formula	space group	case	theory	DOS within ~0.4 eV of E$_{F}$ [states/eV per atom]	spin polarisation near the Fermi level [%]	highest spin magnetic moment among all atomic sites [μ_B]
MnCu$_{2}$In	Fm$\bar{3}$m	Ti$_{Mn}$, 1-in-8 replacement	DFT (r2SCAN)	0.376	-3.22	4.106